Computed values

According to rVV10, MnSn2O2Cl2 (C2/m) (remark: not the ground state) has a bulk modulus of 35 GPa.